{"formula": "MgHg2ZnTe4", "sg": "I-4, tetragonal", "xc": "sX-LDA", "calculated smallest direct gap [eV]": 1.176}
{"formula": "C10H8BrN3O2", "sg": "P2_1/m, monoclinic", "xc": "r2SCAN+D3(BJ)", "calculated smallest direct gap [eV]": 2.561}
{"formula": "Zn3CdHgSeTe4", "sg": "Pm, monoclinic", "case": "+3% [010] uniaxial strain", "xc": "HSE06", "calculated smallest direct gap [eV]": 0.738}
{"formula": "anhydrous cadmium sulfate", "sg": "C2/c, monoclinic", "xc": "HSE06", "calculated smallest direct gap [eV]": 5.360, "median energy of the optical transitions [eV]": 12.72}
{"formula": "Ba2TiSnO6", "sg": "P4/mmm, tetragonal", "case": "sheared by +1.8% between the [001] and [110] axes", "xc": "PBEsol0", "calculated smallest direct gap [eV]": 5.197}
{"formula": "K2CdTiO4", "sg": "I-4, tetragonal", "case": "sheared by +3.38% between the [001] and [110] axes", "xc": "GW (G₀W₀@r2SCAN)", "calculated smallest direct gap [eV]": 5.100}
{"formula": "TiSn3SSe7", "sg": "P3m1, trigonal", "xc": "mBEEF", "calculated smallest direct gap [eV]": 0.571}
{"formula": "Mo3WTe8", "sg": "Imm2", "case": "+1.5% biaxial strain in the (010) plane", "xc": "MS2", "calculated smallest direct gap [eV]": 0.856}
{"formula": "C6H14Cl2N2O2Zn", "sg": "P-1, triclinic", "case": "at a pressure of 3 GPa", "xc": "rVV10", "calculated smallest direct gap [eV]": 4.067}
{"formula": "In2GaAlAs4", "sg": "R3m, rhombohedral", "xc": "HSE03", "calculated smallest direct gap [eV]": 0.610}
{"formula": "C6Cl8O4", "sg": "P-1, triclinic", "case": "at a pressure of 3 GPa", "xc": "DD-r2SCANH", "calculated smallest direct gap [eV]": 4.877}
{"formula": "Ta2MoO8", "sg": "Cmm2, orthorhombic", "case": "sheared by +2.25% between the [010] and [001] axes", "xc": "HSE06@PBE", "remark": "doubtful: the cells may differ in a second way, such as a distortion that only some of them made, so their differences needn't come from the stated change", "calculated smallest direct gap [eV]": 3.251}
{"formula": "Pb2Hg4SSe5", "sg": "P3m1, trigonal", "xc": "TPSSh", "remark": "doubtful", "calculated smallest direct gap [eV]": 0.543, "median energy of the optical transitions [eV]": 4.009}
{"formula": "lanthanum strontium aluminate", "sg": "I4mm, tetragonal", "xc": "TASK", "calculated smallest direct gap [eV]": 4.670}
{"formula": "Al2SeSCl2", "sg": "Pm", "case": "+2.4% uniaxial strain along [010]", "xc": "MN12-SX", "calculated smallest direct gap [eV]": 4.755, "hole mass (harmonic mean over directions) [m_e]": 2.011, "median energy of the optical transitions [eV]": 8.887}
{"formula": "Al3NbO7", "sg": "Pnma, orthorhombic", "xc": "DD-r2SCANH", "calculated smallest direct gap [eV]": 5.365}
{"formula": "Mg2ZnSe2Te", "sg": "I-4m2, tetragonal", "case": "sheared by +1.12% between the [100] and [001] axes", "xc": "HSE06", "calculated smallest direct gap [eV]": 2.594, "energy relative to the unstrained cell [meV/atom]": 0.238, "shear stress [GPa]": 0.253}
{"formula": "CuVF6", "sg": "R-3", "xc": "TM", "calculated smallest direct gap [eV]": 0.319}
{"formula": "ScInO3", "sg": "P2/m, monoclinic", "case": "in the GaInO3 lattice", "xc": "DD-RSH-CAM", "calculated smallest direct gap [eV]": 4.641}
{"formula": "CdZnS2", "sg": "Pna2_1, orthorhombic", "xc": "PBE0", "calculated smallest direct gap [eV]": 3.339}
{"formula": "LiIrSi2O6", "sg": "R3", "xc": "HSE06", "calculated smallest direct gap [eV]": 4.711, "hole mass (harmonic mean over directions) [m_e]": 2.777}
{"formula": "HfZrTiSe6", "sg": "Cm, monoclinic", "xc": "r2SCAN+D3(BJ)", "calculated smallest direct gap [eV]": 0.298}
{"formula": "C16H12N8Se2", "sg": "P-1, triclinic", "xc": "LDA", "calculated smallest direct gap [eV]": 1.922}
{"formula": "Cu2CdHfSe4", "sg": "I-42m, tetragonal", "case": "+1% [001] uniaxial strain, lateral dimensions fixed", "xc": "r²SCAN", "calculated smallest direct gap [eV]": 1.264}
{"formula": "ZnGa2GeO6", "sg": "R3, rhombohedral", "case": "in the ZnIn2GeO6 lattice", "xc": "GGA-PBEsol", "calculated smallest direct gap [eV]": 1.412}
{"formula": "In2Sc3N5", "sg": "R3m", "case": "on the lattice of In2Ga3N5", "xc": "r²SCAN", "calculated smallest direct gap [eV]": 1.744}
{"formula": "Ba3SSe2", "sg": "P-3m1, trigonal", "case": "+1% biaxial strain parallel to (11-20)", "xc": "LDA", "calculated smallest direct gap [eV]": 1.863}
{"formula": "Sn3PtS7Te", "sg": "R3m, rhombohedral", "case": "+3% [0001] uniaxial strain, lateral dimensions fixed", "xc": "LC-ωPBE", "calculated smallest direct gap [eV]": 5.641}
{"formula": "Cd3Mg2S3Te2", "sg": "I-4m2, tetragonal", "xc": "GGA-PBEsol", "calculated smallest direct gap [eV]": 0.947}
{"formula": "GeBiTe3", "sg": "R-3, rhombohedral", "xc": "HSE06+D3(BJ)", "calculated smallest direct gap [eV]": 0.626}
{"formula": "CAl4Cl6O", "sg": "R3m, rhombohedral", "case": "at a pressure of 1 GPa", "xc": "DD-RSH-CAM", "calculated smallest direct gap [eV]": 4.479}
{"formula": "Cu2CdGeS2Se2", "sg": "C2, monoclinic", "xc": "HSE06", "calculated smallest direct gap [eV]": 1.298}